Simulation summary

Formula & Symmetry & System & Functional & Remark & Result & experiment \\
\hline
Cu2Al3 & P-3m1 & +2.4% [1-100] uniaxial strain & r²SCAN & - & electronic density of states near the Fermi level (within about 0.2 eV) 0.231 states/eV per atom; energy difference ΔE with respect to the unstrained lattice 3.404 meV per atom; σ (uniaxial, tension positive) 3.111 GPa & - \\
Cs2RbKCd4Sb4 & C2/m & P = 6 GPa & r²SCAN & doubtful: the cell's symmetry or starting geometry may have kept it from a lower structure & cell volume per atom 29.4 Å³/atom & - \\
Ti2SnHfS8 & P3m1 & - & HLE16 & doubtful & CBM effective mass 1.39 m_0 & - \\
Y2NiZn & P4/mmm & - & PBEsol & - & lowest zone-centre optic mode frequency (negative when imaginary) 94.29 1/cm & - \\
V5W2Cr & I4/mmm & P = 6 GPa & r²SCAN & - & volumetric strain -2.424 % & - \\
Sr2MnReO6 & Fm-3m & - & r2SCAN-L & doubtful & net spin moment 0.13 Bohr magnetons per atom & Sr2MnReO6 (double perovskite, P21/c): saturation moment per atom = 0.28 μB (4.2 K, at 5 T) \\
V2Pt2Se5Te3 & P3m1 & - & rVV10 & - & C33 40.73 GPa; C44 17.43 GPa; maximum spin magnetic moment on a single atom 1.529 Bohr magnetons; Poisson's ratio (Voigt–Reuss–Hill average) 0.329 & - \\
In5AlNAs5 & Cm & - & r²SCAN & - & lattice constant a 21.29 Å; b-axis lattice constant 4.144 Å; c-axis lattice parameter 7.196 Å; density 5.498 g/cc; mean nearest-neighbour distance 2.410 Å; cell angle beta (conventional cell) 109.7 ° & - \\